Task: estimate the PBE0-D3(BJ)/SMD//B3LYP-D4 result for HOCl-mediated oxidation of the silicon model compound SiH(SiH3)2–H at the Si–H bond in aqueous solution (one-step oxidation, [etchant] = 1 M, 3 extra explicit H2O) (remark: this method missed its lab check; B3LYP-D4 and ωB97M-V disagree, so the saddle may be misplaced).
Answer: activation free energy at 25 °C (largest rise from the reactants or any earlier minimum) 114.1 kJ mol⁻¹ and common logarithm of the transition-state theory (TST) rate per bond per second in 1 molar etchant at 25 °C -7.2

Q: What does rev-vdW-DF2//r2SCAN+rVV10 give for the removal of one surface atom as AuBr3(g) on Br-adsorbed Au(100) (θ = 8.9 Br/nm², initially adsorbate-free surface) (A = 1.34 nm² per surface cell) (remark: not checked against measurements; a rebuilt layer, which a real surface needn't reach; an upper bound)?
A: The lowest removal energy found among the sites, with any ligands supplied by the surface is 2.03 eV.

Task: estimate the LAK on r2SCAN geometries result for an O atom (bonded to 4 In at 2.07 to 2.39 Å) in amorphous In-Ga-Zn oxide (In:Ga:Zn = 2:1:1) (defect-free, quenched sample 2) (remark: such values missed their lab check; a learned potential made the glass).
Answer: electric quadrupole coupling constant C_Q of the O-17 nucleus -4.05 MHz

Task: estimate the PBEsol on r2SCAN geometries result for vacancy-mediated tantalum diffusion in Mo2N (No. 141) (substitutional on the Mo site, paired with V_Mo) (remark: not checked against measurements; the host's order may not be its lowest; the perfect host can distort, which makes this less sure; a lower path may be missing; activation energies built on it missed their lab check).
Answer: activation energy for migration in the [100] direction 2.73 eV and highest saddle-point energy for solute jumps, relative to the most stable solute–vacancy pair 1.98 eV